Calculated properties

WNbMo2 [P2/m] by PET-OMAD-S (machine-learned potential) → ΔH_f 0.0 eV/atom
HfGeO4 [P4/mmm] by HSE06 → calculated energy gap 0.6 eV
In4PAs3 [Fmm2] by optB88-vdW (remark: doubtful: it includes the strain energy of another functional's geometry) → total energy with respect to the Pmm2-ordered phase -0.512 meV atom⁻¹
Zn3HgSTe3 [P3m1] by Stillinger-Weber (force field) → volume per atom 27 A^3/atom